Computed values

Within DD-PBE0 on HSE06 geometries, Ta on Al's site in wurtzite AlN (P63mc) (charge -1, spin 3/2, about Cs symmetry, nucleus: Al with 4 N at 1.85 to 1.91 Å, 3.34 Å from the atom with the most spin) (remark: sensitive to the k-mesh; the isotropic part lacks core polarization) is found to have an isotropic hyperfine parameter a for ²⁷Al of 11.2 MHz and an axial part b of the aluminum-27 hyperfine interaction (A∥ = A_iso + 2b) of 0.66 MHz.
Within DD-PBE0 on HSE06 geometries, Cl on O's site next to interstitial O in α-Al2O3 (R-3c) (charge 0, spin 1/2, about C1 symmetry, nucleus: Al with 4 O at 1.77 to 1.85 Å and 1 Cl at 2.28 Å, 2.93 Å from the atom with the most spin) (remark: this charge is never the stable one; the isotropic part lacks core polarization) is found to have an isotropic hyperfine parameter a for ²⁷Al of -15.9 MHz and an axial part b of the aluminum-27 hyperfine interaction (A∥ = A_iso + 2b) of 0.88 MHz.